Calculated properties

When an O atom (neighbours Ga at 1.89 Å (which has 3 O), Zn at 1.98 Å (4 O), Zn at 2.07 Å (4 O), In at 2.27 Å (6 O); 2.43 Å from the defect) at an O vacancy (charge 0; the missing O was bonded to 2 Ga and 1 Zn; nearest metals Ga at 1.4 Å, Ga at 1.4 Å, Zn at 2.1 Å, In at 3.1 Å and Zn at 3.2 Å) in amorphous indium gallium zinc oxide with an atomic ratio of In:Ga:Zn = 1:1:2 is calculated with HSE06 ΔSCF on r²SCAN geometries (remark: not checked against measurements; a learned potential made the glass), the O 1s binding energy relative to the average for oxygen in the defect-free film is 0.25 eV.
When an O atom (of a hydroxyl; neighbours In at 2.14 Å (which has 6 O), In at 2.31 Å (6 O), In at 2.46 Å (6 O); H at 0.977 Å; 0.98 Å from the defect) at interstitial H (charge +1; as a hydroxyl; nearest metals In at 2.6 Å, In at 2.7 Å, In at 2.8 Å, Ga at 2.8 Å and In at 2.9 Å) in amorphous indium gallium zinc oxide with an atomic ratio of In:Ga:Zn = 3:1:2 is calculated with HSE06 ΔSCF on r²SCAN geometries (remark: a learned potential made the glass; without the cell's charged background, about 0.2 eV higher per unit of positive charge), the O 1s binding energy relative to the average for oxygen in the defect-free film is 1.39 eV.
When an O atom (in CO; bonded to C) of reacted Ni(CO)4 (split into C3NiO3 (on Al and Ni) and CO (on Ni)) on bare NiAl(110) (coverage 1.08 per nm²) is calculated with r²SCAN ΔSCF on r²SCAN+rVV10 geometries (remark: not checked against measurements; other products may be lower), the ΔBE(O 1s) vs. O bonded to C in Ni(CO)4(g) (adsorbate-free surface work function Φ added) is -3.08 eV, the O 1s CLS in the initial-state approximation, relative to O bonded to C in gas-phase Ni(CO)4, after addition of the adsorbate-free slab's work function is -0.19 eV and the screening term in ΔE_B(O 1s) relative to C-bound O in Ni(CO)4(g), with the adsorbate-free work function φ added to the Fermi-referenced E_B is -2.89 eV.
We ran HSE06 ΔSCF on r²SCAN geometries on an O atom (neighbours Zn at 2.01 Å (which has 4 O), In at 2.08 Å (5 O), In at 2.09 Å (5 O); 2.56 Å from the defect) at an O vacancy holding one H (charge +1; as H on metal; the missing O was bonded to 1 In and 2 Ga; nearest metals Ga at 1.8 Å, In at 2.0 Å, Ga at 2.7 Å, Zn at 3.2 Å and In at 3.3 Å) in amorphous indium gallium zinc oxide with an atomic ratio of In:Ga:Zn = 2:1:1 (remark: not checked against measurements; a learned potential made the glass; without the cell's charged background, about 0.2 eV higher per unit of positive charge) and found that its O 1s binding energy relative to the average for oxygen in the defect-free film is -0.02 eV.
When an added O atom (bonded to 2 Si at 1.60 to 1.66 Å with an angle of 130°; 4.1 Å into the amorphous SiO2 from the interface) at interstitial O (charge -2; 4.1 Å into the amorphous SiO2 from the interface) in a stack of o-HfO2(100)/a-SiO2 heterostructure is calculated with r²SCAN ΔSCF on HSE06 geometries (remark: atoms' shifts narrowly missed their lab check; one small model of the interface; atoms move off their sites; includes this model's interface dipole; not converged with the cell's size), the core-level O 1s binding-energy shift (relative to the mean line inside the orthorhombic HfO2 without the defect) is 0.14 eV.
When an O atom (neighbours Zn at 2.00 Å (which has 4 O), In at 2.17 Å (6 O), In at 2.17 Å (5 O), In at 2.20 Å (5 O); 2.75 Å from the defect) at an O vacancy (charge +2; the missing O was bonded to 3 In and 1 Zn; nearest metals In at 2.3 Å, In at 2.3 Å, Zn at 2.6 Å, In at 2.6 Å and In at 3.7 Å) in amorphous indium gallium zinc oxide with an atomic ratio of In:Ga:Zn = 5:1:3 is calculated with HSE06 ΔSCF on r²SCAN geometries (remark: not checked against measurements; a learned potential made the glass; without the cell's charged background, about 0.2 eV higher per unit of positive charge), the O 1s binding energy relative to the average for oxygen in the defect-free film is 0.12 eV.
When interstitial O next to interstitial O in β-Si3N4 (P63/m) (charge 0, on the N site with 3 Si at 1.73 to 1.74 Å, atom: O with 2 Si at 1.61 to 1.71 Å, part of the defect) is calculated with PBEsol ΔSCF on r²SCAN geometries (remark: such values missed their lab check), the ΔE_B(O 1s) relative to O_N (q = +1) is -2.99 eV.
When an O atom (in C2F3O2; bonded to C, and to Al of the surface) of reacted CF3COOH (split into C2F3O2 (on Al) and H (on O)) on amorphous Al2O3 with 7.2 OH per nm² (coverage 0.90 per nm²) is calculated with PBEsol ΔSCF on r²SCAN+rVV10 geometries (remark: not checked against measurements; one small patch, and a learned potential made the glass; the surface is metastable, as it has a lower form; other products may be lower), the O 1s CLS vs. C-bonded O in gas-phase CF3COOH is -1.57 eV.
We ran LAK ΔSCF on r²SCAN geometries on an O atom (of a hydroxyl; neighbours Zn at 1.98 Å (which has 4 O), In at 2.15 Å (5 O), In at 2.31 Å (4 O); H at 0.967 Å; 0.97 Å from the defect) at interstitial H (charge -1; as a hydroxyl; nearest metals Zn at 2.5 Å, In at 2.7 Å, In at 2.7 Å, Zn at 3.1 Å and In at 3.3 Å) in low-density a-InGaZnO4 model with ρ = 5.24 g·cm⁻³ (remark: a learned potential made the glass; it may ionize in a larger cell; metals trap two of the electrons, and in HSE06 such forms are almost never as stable as charge +1; includes a lasting rearrangement of the glass; without the cell's charged background, about 0.2 eV higher per unit of positive charge) and found that its O 1s binding energy relative to the average for oxygen in the defect-free film is 1.19 eV.
We ran r²SCAN ΔSCF on the O–O complex (O_i–O_i) in monoclinic gallium sesquioxide (charge +2, on the O site with 3 Ga at 1.84 to 1.94 Å, atom: O with 2 O at 1.42 to 1.44 Å and 1 Ga at 2.15 Å, part of the defect) (remark: such values missed their lab check; less sure, as charge may have moved towards the hole) and found that its O 1s core-level shift with respect to the site-averaged pristine bulk value is 5.56 eV and its final-state contribution to the O 1s core-level shift relative to the average over O sites in the perfect crystal is -0.47 eV.
When an O atom (bonded to 1 H at 0.97 Å and 2 Al at 1.86 Å; bonded to the added H; 3.1 Å into the amorphous Al2O3 from the interface) at interstitial H (charge +1; 4.0 Å into the amorphous Al2O3 from the interface) in a stack of a-Al2O3 on a-SiO2 is calculated with HSE06 ΔSCF (remark: atoms' shifts narrowly missed their lab check; one small model of the interface), the defect-induced shift in the O 1s binding energy of the same atom is 3.80 eV.
We ran PBEsol ΔSCF on r²SCAN+rVV10 geometries on an O atom (bonded to 2 H, and to Ru of the surface) of intact adsorbed H2O on O-precovered Ru(0001) (0.25 ML, hcp sites, 2×2) (coverage 0.99 per nm²) (remark: not checked against measurements) and found that its XPS chemical shift of O 1s vs. O bonded to 2 H in H2O(g) (adsorbate-free surface work function added) is -1.06 eV.
We ran HSE06 ΔSCF on r²SCAN geometries on the H–Al complex (H_i–Al_Hf) in monoclinic hafnium(IV) oxide (charge -2, atom: O with 1 Al at 1.94 Å and 2 Hf at 2.01 to 2.06 Å, 1.9 Å from the defect) (remark: such values missed their lab check) and found that its O 1s BE shift referenced to the same crystallographic site in the pristine host is -0.68 eV and its O 1s core-level shift with respect to the site-averaged pristine bulk value is -0.94 eV.
We ran PBEsol ΔSCF on r²SCAN+rVV10 geometries on an O atom (in C2H3O2; bonded to C; accepting 2 H bonds from O) of reacted acetic acid (split into C2H3O2 (on Zr) and H (on O)) on hydroxylated monoclinic ZrO2 (-111) facet with 4.5 μ-OH groups per nm² (coverage 0.75 per nm²) (remark: not checked against measurements; other products may be lower) and found that its O 1s CLS vs. C-bonded O in gas-phase AcOH is -1.72 eV.
We ran r²SCAN ΔSCF on HSE06 geometries on an O atom (bonded to 2 Si at 1.64 to 1.67 Å with an angle of 119°; 0.3 Å from the defect's centre; 1.3 Å into the amorphous Si4O5N2 from the interface) at an N vacancy (charge +1; 1.0 Å into the amorphous Si4O5N2 from the interface) in a stack of Si4O5N2/Si(001) interface (remark: atoms' shifts narrowly missed their lab check; one small model of the interface; atoms move off their sites) and found that its O 1s chemical shift from the average binding energy in the bulk-like region of the amorphous Si4O5N2 in the absence of the defect is 0.08 eV.
When an O atom (bonded to H and C, and to Ti of the surface) of intact adsorbed CF3COOH on clean (001)-oriented C54 TiSi2 surface (coverage 0.64 per nm²) is calculated with RPBE ΔSCF on r²SCAN+rVV10 geometries (remark: not checked against measurements; the thin slab distorts; the surface is metastable, as it has a lower form), the ΔBE(O 1s) vs. O bonded to H and C in CF3COOH(g), bare-surface work function added is -3.40 eV.
We ran PBEsol ΔSCF on r²SCAN+rVV10 geometries on an O atom (in C5MoO5; bonded to C; one of 2 alike) of the adsorbed product of the step Mo(CO)6 → Mo(CO)5* + CO* on clean (110) surface of molybdenum (coverage 0.89 per nm²) (remark: not checked against measurements; the product may have lower forms) and found that its O 1s XPS chemical shift (work function of the adsorbate-free surface added) from O bound to C in gas-phase molybdenum hexacarbonyl is -2.63 eV.
When a surface O atom (bonded to 3 La, and to Hf of the adsorbate; 0.5 Å above the adsorbate-free surface's top heavy atom) beside the adsorbed product of the step Hf(NMe2)4 → Hf(NMe2)3* + NMe2* on bare hexagonal La2O3(0001) (coverage 0.83 per nm²) is calculated with HSE06 ΔSCF on r²SCAN+rVV10 geometries (remark: its lab check passed, but had no case like this; the substrate's O line converged slowly; the product may have lower forms; a little less sure, as it converged slowly), the binding energy offset of the oxygen 1s photoemission peak from the substrate's own peak is 0.28 eV.
When an O atom (of a hydroxyl; neighbours Ga at 1.86 Å (which has 4 O), Zn at 2.02 Å (5 O); H at 0.969 Å; 0.97 Å from the defect) at interstitial H (charge +1; as a hydroxyl; nearest metals Ga at 2.3 Å, Zn at 2.5 Å, Ga at 2.5 Å, Ga at 2.5 Å and Zn at 2.8 Å) in amorphous In-Ga-Zn oxide (In:Ga:Zn = 1:4:1) is calculated with LAK ΔSCF on r²SCAN geometries (remark: a learned potential made the glass; without the cell's charged background, about 0.2 eV higher per unit of positive charge), the O 1s binding energy relative to the average for oxygen in the defect-free film is 1.53 eV.
We ran HSE06 ΔSCF on r²SCAN+rVV10 geometries on an O atom (bonded to 2 Si of the surface) of reacted N2O (split into N2 (with no bond to the surface) and O (on Si)) on Si(100)-(2×1):H,OH with one of each on every dimer and all OH along the same edge of the row (coverage 0.85 per nm²) (remark: not checked against measurements; other products may be lower) and found that its O 1s CLS vs. N-bonded O in gas-phase N2O is -5.98 eV.
We ran r²SCAN ΔSCF on an Al dopant on a Zr site in monoclinic hafnium zirconate (Pc, No. 7) (polar orthorhombic phase, Hf and Zr in alternate (001) planes, charge -1, atom: O with 1 Zr at 2.02 Å and 2 Hf at 2.02 to 2.12 Å, 2.8 Å from the defect) (remark: such values missed their lab check) and found that its O 1s BE shift referenced to the same crystallographic site in the pristine host is -0.67 eV, its O 1s core-level shift with respect to the site-averaged pristine bulk value is -0.46 eV, its initial-state O 1s binding-energy shift with respect to the corresponding site in the pristine crystal is -0.74 eV and its final-state relaxation contribution to the O 1s BE shift from the perfect-lattice value at the same site is 0.07 eV.
We ran LAK ΔSCF on r²SCAN geometries on an O atom (neighbours Zn at 1.96 Å (which has 4 O), Zn at 2.03 Å (4 O), In at 2.22 Å (4 O), In at 2.23 Å (5 O); 2.38 Å from the defect) at interstitial H (charge -1; as H on metal; nearest metals In at 1.9 Å, In at 2.0 Å, In at 2.7 Å, Zn at 2.9 Å and In at 3.2 Å) in amorphous indium gallium zinc oxide with an atomic ratio of In:Ga:Zn = 3:1:1 (remark: not checked against measurements; a learned potential made the glass; usually not the lowest form at this charge; includes a lasting rearrangement of the glass; without the cell's charged background, about 0.2 eV higher per unit of positive charge) and found that its O 1s binding energy relative to the average for oxygen in the defect-free film is -0.31 eV.
We ran r²SCAN ΔSCF on HSE06 geometries on an O atom (bonded to 1 H at 1.07 Å and 3 Ga at 1.92 to 2.09 Å; bonded to the added H; 3.7 Å into the β-Ga2O3 from the interface) at an O vacancy with added H (charge +3; 4.6 Å into the β-Ga2O3 from the interface) in a stack of a-Al2O3/(-201) β-Ga2O3 heterostructure (remark: atoms' shifts narrowly missed their lab check; one small model of the interface; the glass has partly ordered; includes a wider rearrangement of the stack; atoms move off their sites; the passivant doesn't stay bonded at the defect) and found that its defect-induced shift in the O 1s binding energy of the same atom is 2.27 eV.
When an O atom (bonded to O and Si of the surface; accepting an H bond from O) of adsorbed atomic O on trimethylsilylated α-cristobalite SiO2(101) (2.4 OSiMe3/nm², 2.4 OH/nm²) (coverage 0.61 per nm²) is calculated with PBEsol ΔSCF on r²SCAN+rVV10 geometries (remark: not checked against measurements; one of several forms of this termination; at best metastable, as a reacted form is lower; a bond of the surface opens; less sure, as electrons probably drifted into a level that the hole pulls down), the E_B(O 1s) − E_B(O 1s of O bonded to 2 H in gas-phase H2O) is -1.60 eV.